First-principles data

| compound | symmetry | system | functional | result |
|---|---|---|---|---|
| BaAu2P2 | I4/mmm | - | PET-OMAD-S (machine-learned potential) | bulk elastic modulus 86 GPa |
| K2ScSbTe3S | Pm | +2.4% uniaxial strain along [001] | DFT-PBEsol | lowest ω_opt(Γ) (< 0 if imaginary) 46.75 1/cm; mean electronic dielectric constant ε∞ 9.613; mean long-wavelength refractive index 3.100 |